Compound  Symmetry  System  Method  Result
tetragonal NiPd₃Cu₂  P4/mmm  j: 0.1, double counting: fixed, bands: pbesol, kelvin: 600  PBEsol+DMFT at 600 K with J = 0.1 eV and a fixed double counting, paramagnetic  charge gap of the paramagnetic DMFT solution 0.0 eV; maximum persistent local magnetic moment along one axis in the paramagnetic state (DMFT) 0.85 Bohr magnetons; largest equal-time local moment along one axis in DMFT 1.04 Bohr magnetons
Ni3PdPtCu3  P4mm  double counting: fixed, bands: pbesol, kelvin: 600  PBEsol+DMFT at 600 K with a fixed double counting, paramagnetic  charge gap of the paramagnetic DMFT solution 0.0 eV; m*/m_DFT from DMFT 1.65; DMFT Sommerfeld coefficient per mole of formula units 42.4 mJ/(mol K²); maximum persistent local magnetic moment along one axis in the paramagnetic state (DMFT) 0.31 Bohr magnetons; largest equal-time local moment along one axis in DMFT 1.02 Bohr magnetons
monoclinic Hf₂NiGe  P2₁/m  -  r2SCAN+DMFT at 600 K with a fixed double counting, paramagnetic  charge gap of the paramagnetic DMFT solution 0.0 eV; m*/m_DFT from DMFT 1.05; DMFT Sommerfeld coefficient per mole of formula units 6.1 mJ/(mol K²); largest equal-time local moment along one axis in DMFT 1.04 Bohr magnetons; maximum persistent local magnetic moment along one axis in the paramagnetic state (DMFT) 0.05 Bohr magnetons
hexagonal Cr₂NiIr₃  P6̄2m  double counting: fixed, bands: pbesol, kelvin: 600  PBEsol+DMFT at 600 K with a fixed double counting, paramagnetic  charge gap of the paramagnetic DMFT solution 0.0 eV; m*/m_DFT from DMFT 1.60; DMFT Sommerfeld coefficient per mole of formula units 29.8 mJ/(mol K²); maximum persistent local magnetic moment along one axis in the paramagnetic state (DMFT) 0.83 Bohr magnetons; largest equal-time local moment along one axis in DMFT 2.29 Bohr magnetons
Zr2W3Mn  P63/mmc  double counting: fixed, bands: r2scan, kelvin: 600  r2SCAN+DMFT at 600 K with a fixed double counting, paramagnetic  charge gap of the paramagnetic DMFT solution 0.0 eV; m*/m_DFT from DMFT 1.24; DMFT Sommerfeld coefficient per mole of formula units 11.5 mJ/(mol K²); long-time local moment from DMFT 0.52 Bohr magnetons; instantaneous on-site magnetic moment m_inst (DMFT) 2.15 Bohr magnetons
hexagonal Zr₂VFe₃  P6₃/mmc  double counting: fixed, bands: r2scan, kelvin: 600  r2SCAN+DMFT at 600 K with a fixed double counting, paramagnetic  charge gap of the paramagnetic DMFT solution 0.0 eV; m*/m_DFT from DMFT 1.37; DMFT Sommerfeld coefficient per mole of formula units 22.5 mJ/(mol K²); maximum persistent local magnetic moment along one axis in the paramagnetic state (DMFT) 0.36 Bohr magnetons; largest equal-time local moment along one axis in DMFT 1.82 Bohr magnetons
cubic Sr₄TiV₃O₁₂  Im3̄m  double counting: following, bands: r2scan, kelvin: 600  r2SCAN+DMFT at 600 K, paramagnetic  charge gap of the paramagnetic DMFT solution 0.0 eV; maximum persistent local magnetic moment along one axis in the paramagnetic state (DMFT) 0.52 Bohr magnetons; largest equal-time local moment along one axis in DMFT 1.55 Bohr magnetons
tetragonal FePd₂Be₃  P4/mmm  double counting: fixed, bands: pbesol, kelvin: 600  PBEsol+DMFT at 600 K with a fixed double counting, paramagnetic  charge gap of the paramagnetic DMFT solution 0.0 eV; m*/m_DFT from DMFT 2.61; DMFT Sommerfeld coefficient per mole of formula units 33.4 mJ/(mol K²); maximum persistent local magnetic moment along one axis in the paramagnetic state (DMFT) 1.24 Bohr magnetons; largest equal-time local moment along one axis in DMFT 1.95 Bohr magnetons